[r2SCAN+rVV10] Ba3Sr3Sb2N2 [P63/mmc]: calculated direct gap Eg^dir = 0.97 eV, calculated SOC-corrected band gap = 0.91 eV
[DFT-HSE06] Na5UO6 [C2/m]: calculated direct gap Eg^dir = 0.89 eV
[DFT-HSE06] NaLuAs2O7 [C2]: calculated direct gap Eg^dir = 5.73 eV, calculated SOC-corrected band gap = 5.68 eV, calculated minimum direct band gap with spin-orbit coupling = 5.73 eV
[GW (G0W0@r2SCAN)] CaMg2Al2N4 [Cm]: calculated direct gap Eg^dir = 4.03 eV, Z factor at the valence band edge = 0.77, quasiparticle residue at the bottom of the conduction band = 0.82
[DFT-HSE06] Tl6MnCl8 [Fm-3m]: calculated direct gap Eg^dir = 3.22 eV, calculated SOC-corrected band gap = 3.00 eV
[r2SCAN+rVV10] Na2TlSbS4 [P-421c]: calculated direct gap Eg^dir = 2.38 eV, calculated SOC-corrected band gap = 2.12 eV
[DFT-HSE06] C18H10F2N2O [P-1]: calculated direct gap Eg^dir = 3.78 eV, calculated SOC-corrected band gap = 3.78 eV
[DFT-HSE06] Na5PuS5 [C2/m]: calculated direct gap Eg^dir = 1.38 eV